First-principles data

## Ga1 O3 Sb1 (space group #8)
PBEsol results
harmonic mean of the directional hole effective masses: 1.389 m0
shear modulus (VRH average): 41.63 GPa
Hill Young's modulus E<sub>H</sub>: 106.7 GPa
Voigt-Reuss-Hill Poisson ratio ν<sub>VRH</sub>: 0.281
longitudinal sound velocity v<sub>l</sub> (polycrystalline): 4.711 km s⁻¹
speed of sound (shear waves, polycrystal): 2.600 km s⁻¹

## Ga1 La2 N3 (space group #15)
PBEsol results
atomic volume: 15 Å³/atom

## Ag2 Fe1 La5 (space group #55), (010) facet, 6.1 Å thick film
PBEsol+DMFT results
highest long-lived on-site d-electron moment in the paramagnetic (PM) phase: 0.092 μB
largest equal-time local magnetic moment of any d shell: 1.709 μB
ratio of the quasiparticle effective mass to the band mass: 1.021

## Ca4 La1 (space group #166), (11-20) facet, 3.8 Å thick film
HSE06 results
electron work function: 2.9 eV

## Ti2CrIr2CoGa2 (space group P-4m2), V substituting for Cr, 1 in 4
PBEsol results
remark: doubtful
substitution energy E<sub>sub</sub>: -0.1 eV

## Bi1 Rh1 S2 (space group #166), S<sub>Rh</sub><sup>0</sup> defect, 28-atom simulation cell, with respect to the elemental phases
r2SCAN results
defect formation enthalpy ΔH<sub>f</sub>: 3.5 eV

## Cd4MgS3Se2 (space group Cm)
HSE06 results
mean nearest-neighbour (NN) distance of selenium for a coordination number of 4: 2.620 angstrom

## Bi1 Rh1 Se1 (space group #198), (001) facet, 12.6 Å thick film
HSE06 results
calculated energy gap: 0.5 eV